Calculated properties

Task: estimate the DFT (LDA) result for Cs2LiAlF6 (#164).
Answer: volume 15.1 Å³/atom